Within MS1, the Cu_i^× defect in RbYTl2Cl6 (rubidium yttrium thallium chloride) in R3, No. 146 (30 atoms per supercell) (remark: doubtful) is found to have a M_tot per cell of 0.335 Bohr magnetons and a highest spin moment of any atom of 0.053 Bohr magnetons.
Within TM, the Rh_Zr defect in m-ZrO2 (1/8 substitution) is found to have a M_tot per cell of 1 Bohr magnetons and a highest spin moment of any atom of 0.598 Bohr magnetons.